Calculated properties

TiSiC2 (P3m1) by r²SCAN (remark: without LO-TO splitting) → maximum zone-center phonon frequency (no LO-TO splitting) 820 cm⁻¹
GeSi$_2$O$_6$ (C2, No. 5), +2% strain applied along the [001] axis by rigid-ion Morse (force field) (remark: without LO-TO splitting) → maximum zone-center phonon frequency (no LO-TO splitting) 1052 cm⁻¹
rock salt LaSb, +1.5% (001) biaxial strain, out-of-plane dimension fixed by PBE (remark: without LO-TO splitting) → maximum zone-center phonon frequency (no LO-TO splitting) 119 cm⁻¹
Zn$_2$BiNbN$_4$ (Pm, No. 6) by PET-OMAD-S (machine-learned potential) (remark: without LO-TO splitting) → maximum zone-center phonon frequency (no LO-TO splitting) 865 cm⁻¹